Simulation summary

1. copper indium selenide in R-3m, biaxial ε_∥ = +1.5%, (0001) plane: PBEsol calculated band gap E_g 0.00 eV [measured: unstrained CuInSe2 (chalcopyrite, I-42d): band gap = 1.0 eV (direct)]
2. CaAuBi in P63/mmc, in the unit cell of CaAgBi: AM05 calculated band gap E_g 0.00 eV
3. CdZn4O5 in Immm, +4.5% uniaxial strain along [010], other dimensions held: HSE06 calculated band gap E_g 1.68 eV
4. Fe3Sn2 in R-3m, biaxial ε_∥ = +3%, (0001) plane: mBEEF calculated band gap E_g 0.00 eV
5. Mg3Lu4Al in P4/mmm, +1.2% biaxial strain in the (001) plane: r2SCAN+D3(BJ)+SOC calculated band gap E_g 0.00 eV
6. Pb9Sb8S21 in C2/c: HSE06 calculated band gap E_g 2.25 eV [measured: band gap = 1.5 eV (semseyite)]
7. Mg3S2Se in Imm2: r2SCANh calculated band gap E_g 4.12 eV
8. anatase (titanium(IV) oxide), biaxial ε_∥ = -1%, (001) plane: GW (G₀W₀@PBE) calculated band gap E_g 3.73 eV [measured: unstrained TiO2 (anatase, I41/amd): band gap = 3.3 eV (298 K, stated as direct)]
9. Zr2MoC2 in P-6m2: HSE06 calculated band gap E_g 0.00 eV
10. BaSrZr3O8 in Cm: BLYP calculated band gap E_g 3.98 eV
11. RbLiPbF6 in P312: HSE06 calculated band gap E_g 5.79 eV
12. Fe4ZnGa3 in R-3m: HISS calculated band gap E_g 0.00 eV
13. SiAs2O7 in P63/m: DD-RSH-CAM calculated band gap E_g 7.73 eV
14. CFN in I4mm, under an applied pressure of 4 GPa: HISS calculated band gap E_g 8.62 eV
15. CaB2F8 in P-3m1, biaxial ε_∥ = -0.8%, (0001) plane: HSE06 calculated band gap E_g 10.41 eV
16. Pd2AuIn4 in C2/m: AM05 calculated band gap E_g 0.00 eV
17. ZrPd in P4/nmm, in the unit cell of NbPd: HSE06 calculated band gap E_g 0.00 eV
18. Zr2AuAl in I4/mmm: LAK calculated band gap E_g 0.00 eV
19. CsBrF2 in R-3m: DD-RSH-CAM calculated band gap E_g 8.14 eV
20. boron nitride in F-43m, biaxial ε_∥ = +1%, (111) plane: PBE0 calculated band gap E_g 6.54 eV [measured: unstrained BN (cubic, F-43m): band gap = 6.4 eV]
21. Pb2ZnO2Cl2 in C2/m: rev-vdW-DF2 calculated band gap E_g 2.48 eV
22. K4NaLiB2P4 in Cm, under an applied pressure of 1 GPa: r2SCANh calculated band gap E_g 2.65 eV
23. FeB-type hafnium monosilicide in Pnma: HSE06 calculated band gap E_g 0.00 eV
24. Pb3ZnSSe3 in Amm2: GW (G₀W₀@HSE06) calculated band gap E_g 1.11 eV
25. Sc5Co4Pd in P4/mmm, biaxial ε_∥ = -2%, (001) plane: r2SCAN calculated band gap E_g 0.00 eV
26. C12H16NiO2S8 in P-1: HSE06+D3(BJ) calculated band gap E_g 0.96 eV
27. CeAg3Sb2 in P-3m1: r2SCAN calculated band gap E_g 0.00 eV
28. VNbO4 in Cmm2, 120° spiral magnetic order: PBEsol calculated band gap E_g 0.00 eV
29. Zn4STe3 in P-43m: PBEsol calculated band gap E_g 1.02 eV
30. Ga7PAs2Sb4 in R3m: HSE06 calculated band gap E_g 0.00 eV
31. Sr2RuO4 in I4/mmm, at 15 GPa: HSEsol calculated band gap E_g 0.00 eV
32. CsKZn2P2 in P-3m1: LDA calculated band gap E_g 0.50 eV